Crystal	Method	Density of states within about 0.4 eV of the Fermi level [states/eV per atom]
L12 NbRu3	WC	1.091